DFT results

1. pristine Ru(0001) compared to a-SiO$_{2}$ with a surface OH density of 4.1 per nm², initial uptake of tricarbonyl(trimethylenemethane)ruthenium after the inhibitor (dimethylamino)trimethylsilane (100 Pa; a layer with a one-molecule gap in each cell wherever it stays), precursor at 10 Pa: transition-state theory on optB88-vdW//r2SCAN+rVV10 (no better than guessing on published processes) (remark: r2SCAN+rVV10 missed its lab check on sticking probabilities; first steps on ideal surfaces, not a film's selectivity; one patch of a glass that a learned potential made; the limits are for a further step that takes 1 s or no time; the reference surface relaxed to a lower form; the slab has a lower form; this approach missed its lab check on selectivity; uptake on Ru(0001) may be too high; uptake on SiO2 is rough) lower limit of log10 of the uptake rate on Ru(0001) over that on SiO2 (250 °C) 13.7, upper limit of log10 of the uptake rate on Ru(0001) over that on SiO2 (250 °C) 15.8